a Ge dangling bond (backed by three Ge) near the interface of HfO2 on Ge(001), 0.7 Å into the Ge from interface 2, the lower (001) face of Ge against HfO2, total charge +1, reaction: Ge-H + H on an anion → bare Ge + H2 / HSE06 (remark: one path at one site in one model; the H2 is bound to the site; not checked against measurements) / relative energy of the initial configuration (zero: isolated neutral dangling bond + gaseous H$_{2}$ + hole at the top of the Ge valence band): -2.19 eV
near-interface trivalent germanium (two Ge back bonds, one O back bond), Al$_{2}$O$_{3}$ on Ge(001), 0.9 Å into the Ge from interface 1, the upper (001) face of Ge against Al2O3, total charge +1, reaction: Ge-H + H in a bond of the channel → bare Ge + H2 / r²SCAN (remark: one path at one site in one model; not checked against measurements) / relative energy of the initial configuration (zero: isolated neutral dangling bond + gaseous H$_{2}$ + hole at the top of the Ge valence band): 0.79 eV / saddle-point energy measured from the separated neutral dangling bond, H$_{2}$ in vacuum and a hole at the valence band maximum of germanium: 1.69 eV
Ge DB backed by three O atoms near the Ge(001)/GeO$_{2}$ interface, 3.7 Å into the amorphous GeO2 from interface 2, total charge +1, reaction: Ge-H + H on an anion → bare Ge + H2 / r²SCAN (remark: one path at one site in one model; not checked against measurements) / relative energy of the initial configuration (zero: isolated neutral dangling bond + gaseous H$_{2}$ + hole at the top of the Ge valence band): -0.82 eV / saddle-point energy measured from the separated neutral dangling bond, H$_{2}$ in vacuum and a hole at the valence band maximum of germanium: 0.55 eV
Ge DB backed by three Ge atoms near the Ge(001)/SiO$_{2}$ interface, 0.7 Å into the Ge from interface 1, total charge +1, reaction: Ge-H + H on an anion → bare Ge + H2 / HISS (remark: one path at one site in one model; the reactants have a lower arrangement; not checked against measurements) / relative energy of the initial configuration (zero: isolated neutral dangling bond + gaseous H$_{2}$ + hole at the top of the Ge valence band): -0.16 eV